Calculated properties

| formula | space group | theory | remark | result | measured |
|---|---|---|---|---|---|
| Cs$_2$LiCmCl$_6$ | Fm$\bar{3}$m, #225 | r²SCAN+rVV10 | - | fully spin-polarised energy range at the top of the valence band 0.45 eV; CBM offset between the two spin channels 1.01 eV | - |
| Ag2In2Ga | C2/m | r2SCAN meta-GGA | - | Im ε$_{inter}$ at ħω = 3 eV 6.9; Im ε$_{inter}$ at ħω = 5 eV 2.4 | - |
| SrCaGa$_2$Sn$_2$ | P6$_3$/mmc, #194 | r2SCAN meta-GGA | metallic, and in good metals electrons carry most of the heat | ratio of bulk to shear moduli (K/G) 1.38; longitudinal sound velocity 4.15 km/s; transverse elastic wave velocity v$_t$ 2.52 km/s; mean sound velocity v$_m$ 2.79 km/s; characteristic Debye temperature Θ 277 K; κ$_L$,min 0.57 W m⁻¹ K⁻¹ | - |
| SnGeO$_3$ | P2$_1$/c, #14 | r²SCAN with spin–orbit coupling | - | valence-band spin splitting 0.00 meV; valence-band spin-splitting strength α$_v$ 0.00 eV Å; spin splitting of the conduction band 0.00 meV; conduction-band spin-splitting coefficient α 0.00 eV Å | - |
| Hf$_2$ZrNi$_2$Pd$_2$P$_4$ | Pm, #6 | r2SCAN meta-GGA | - | PDOS(E$_F$) of hafnium 5d orbitals per eV per atom of Hf 0.23; PDOS(E$_F$) of zirconium 4d orbitals per eV per atom of Zr 0.35; PDOS(E$_F$) of nickel 3d orbitals per eV per atom of Ni 0.22; PDOS(E$_F$) of palladium 4d orbitals per eV per atom of Pd 0.087; PDOS(E$_F$) of phosphorus 3p orbitals per eV per atom of P 0.075 | - |
| CuRuTeO$_6$ | C2/c, #15 | r²SCAN+U | - | copper 3d occupation number per atom 9.2; normalized first moment of the occupied Cu 3d projected density of states about the VBM -4.38 eV; ruthenium 4d occupation number per atom 5.8; normalized first moment of the occupied Ru 4d projected density of states about the VBM -3.56 eV; tellurium 5s occupation number per atom 0.8; normalized first moment of the occupied Te 5s projected density of states about the VBM -10.61 eV | - |
| HfNbC2 | P4/mmm | r2SCAN meta-GGA | - | Im ε$_{inter}$ at ħω = 0.5 eV 14; Im ε$_{inter}$ at ħω = 0.75 eV 12; Im ε$_{inter}$ at ħω = 1 eV 8.8; Im ε$_{inter}$ at ħω = 1.25 eV 7.6; Im ε$_{inter}$ at ħω = 1.5 eV 6.7; Im ε$_{inter}$ at ħω = 2 eV 6.9 | - |
| Zr$_3$RuZn$_2$ | P4/mmm, #123 | r2SCAN meta-GGA | - | atomic volume 18.0 Å^3/atom | - |
| WMo2 | I4/mmm | r2SCAN meta-GGA | - | unscreened Drude plasma frequency ħω_p 7.95 eV; lowest plasmon energy 10.86 eV; solar absorptance α$_s$ (opaque) 35 %; luminous transmittance of a 10 nm thick film 15 %; hyperbolic bandwidth 0.00 eV; avg. Im ε$_{inter}$ for λ from 800 to 2500 nm 20 | - |
| LaIr$_3$AuB | P6/mmm, #191 | r2SCAN meta-GGA | - | ρλ along the worst axis 17.8 ×10⁻¹⁶ Ω m² | - |
| Lu$_2$MoO$_6$ | C2/c, #15 | r2SCAN meta-GGA | - | electron effective mass for density of states calculations 8.4 m_e; electron effective density of states (Nc) at 300 K 6.1e+20 cm^-3; energy difference between the first and second conduction bands 0.00 eV; hole effective mass 2.6 m_e; hole DOS mass m$_{dh}$ 6.9 m_e; effective density of states in the valence band at 300 K 4.5e+20 cm^-3 | - |
| Ba$_4$P$_2$Se | I4$_1$/amd, #141 | r²SCAN+rVV10 | - | barium 5p occupation number per atom 6.0; normalized first moment of the occupied Ba 5p projected density of states about the VBM -13.20 eV; phosphorus 3p occupation number per atom 5.0; normalized first moment of the occupied P 3p projected density of states about the VBM -0.82 eV; selenium 4p occupation number per atom 5.4; normalized first moment of the occupied Se 4p projected density of states about the VBM -2.51 eV | - |
| ZnCrF$_5$ | C2/c, #15 | r²SCAN+U | - | band gap pressure coefficient 15.9 meV/GPa; theoretical ∂E$_g$/∂(ln V) -1.22 eV; theoretical derivative of the smallest direct gap with respect to ln V -1.22 eV; fractional change in magnetic moment per fractional change in volume 0.03; modulus of hydrostatic compression 76.8 GPa | - |
| AcScWO$_6$ | P$\bar{3}$1c, #163 | r2SCAN meta-GGA | - | electron effective mass for density of states calculations 2.6 m_e; electron effective density of states (Nc) at 300 K 1.1e+20 cm^-3; energy difference between the first and second conduction bands 0.12 eV; hole effective mass 1.5 m_e; hole DOS mass m$_{dh}$ 1.6 m_e; effective density of states in the valence band at 300 K 4.9e+19 cm^-3 | - |
| Tl$_3$CoCl$_5$ | I4/mcm, #140 | r²SCAN+U+rVV10 | - | site-averaged Co spin moment (incl. induced contributions) 3 μB | - |
| YFeNi$_4$ | P$\bar{6}$m2, #187 | r2SCAN meta-GGA | - | total magnetic moment per atom 0.74 μ_B/atom | YFeNi4 (P6/mmm): saturation moment per atom = 0.597 μB |
| MnFeAl2 | I4/mmm | r2SCAN meta-GGA | - | elastic modulus c$_{11}$ 166 GPa; elastic modulus c$_{12}$ 120 GPa; elastic modulus c$_{13}$ 86.5 GPa; elastic modulus c$_{33}$ 162 GPa; elastic modulus c$_{44}$ 112 GPa; elastic modulus c$_{66}$ 141 GPa | - |
| Pd$_2$ZrGa | Pmmn, #59 | r2SCAN meta-GGA | - | EFG tensor eigenvalue V$_{zz}$ for Pd -2.83 ×10²¹ V/m²; electric field gradient asymmetry η at the palladium nucleus 0.17; magnitude of C$_Q$(Pd) 45.2 MHz; Pd NQR frequency ν$_{NQR}$ (highest line) 13.5 MHz; EFG tensor eigenvalue V$_{zz}$ for Zr -2.26 ×10²¹ V/m²; electric field gradient asymmetry η at the zirconium nucleus 0.07 | - |
| MgNiRh$_2$ | I$\bar{4}$m2, #119 | r2SCAN meta-GGA | - | EFG tensor eigenvalue V$_{zz}$ for Mg 0.33 ×10²¹ V/m²; electric field gradient asymmetry η at the magnesium nucleus 0.00; magnitude of C$_Q$(Mg) 1.61 MHz; Mg NQR frequency ν$_{NQR}$ (highest line) 0.482 MHz; EFG tensor eigenvalue V$_{zz}$ for Ni 0.19 ×10²¹ V/m²; electric field gradient asymmetry η at the nickel nucleus 0.00 | - |
| Na2NiH4 | I4/mmm | r2SCAN meta-GGA | - | ab-plane effective electron mass 0.61 m_e; electron effective mass along the c axis 0.55 m_e | - |
| Li$_3$PbF$_7$ | Cm, #8 | r2SCAN meta-GGA | - | lead 6s occupation number per atom 0.8; normalized first moment of the occupied Pb 6s projected density of states about the VBM -6.21 eV; lead 6p occupation number per atom 0.7; normalized first moment of the occupied Pb 6p projected density of states about the VBM -3.09 eV; fluorine 2p occupation number per atom 5.6; normalized first moment of the occupied F 2p projected density of states about the VBM -1.56 eV | - |
| Ti$_2$TaSi$_6$ | C222, #21 | r2SCAN meta-GGA | - | bulk elastic modulus 167 GPa | - |
| C4H6K2MoO11 | P21 | r²SCAN+U+rVV10 | - | electron effective mass along the c axis 25 m_e | - |
| C12H15N2O4Re | P-1 | r²SCAN+rVV10 | - | carbon 2p occupation number per atom 2.9; normalized first moment of the occupied C 2p projected density of states about the VBM -4.50 eV; oxygen 2p occupation number per atom 4.7; normalized first moment of the occupied O 2p projected density of states about the VBM -2.57 eV | - |
| BaRuZnGa$_2$ | P4/mmm, #123 | r2SCAN meta-GGA | - | Im ε$_{inter}$ at ħω = 3 eV 15; Im ε$_{inter}$ at ħω = 5 eV 7.7 | - |
| La | Im-3m | r2SCAN meta-GGA | - | magnetization 0.17 T; spin polarization ratio at the Fermi level 37 % | - |
| La$_6$CoAs$_2$ | Pmc2$_1$, #26 | r²SCAN+rVV10 | - | distance between the nearest lanthanum and cobalt atoms 2.79 angstrom; distance between the nearest lanthanum and arsenic atoms 3.16 angstrom | - |
| Zr$_2$Cu$_3$AuAl$_2$ | P3m1, #156 | r2SCAN meta-GGA | - | Im ε$_{inter}$ at ħω = 3 eV 14; Im ε$_{inter}$ at ħω = 5 eV 11 | - |
| PaSnN | P4/nmm, #129 | r2SCAN meta-GGA | - | colour parameter L* 78; a* -1; CIE 1976 b* coordinate 0.00; chroma C* 1 | - |
| Ni$_2$NbGa | P6$_3$/mmc, #194 | r2SCAN meta-GGA | - | distance between the nearest nickel and gallium atoms 2.41 angstrom; distance between the nearest nickel and niobium atoms 2.59 angstrom | - |
| TiWCo4 | F-43m | r2SCAN meta-GGA | - | fractional change in magnetic moment per fractional change in volume 1.13; modulus of hydrostatic compression 224 GPa | - |
| CsAcMo$_2$O$_8$ | P$\bar{3}$m1, #164 | r2SCAN meta-GGA | - | enthalpy of formation -2.60 eV/atom | - |